PBEsol+U predicts that CdZn2SeTe2 (space group P3m1) has a calculated Eg (direct) of 0.220 eV. DFT-HSE06 predicts that BeCdSe2 (space group I-42d) has a calculated bandgap energy of 2.77 eV. DFT-r2SCAN gives Cs2AgRhF6 (space group Fm-3m) a conduction-band effective mass of 0.97 m_0. PBEsol+DMFT predicts that Sc2Mn3Ir (space group R-3m) has a calculated bandgap energy of 0.00 eV.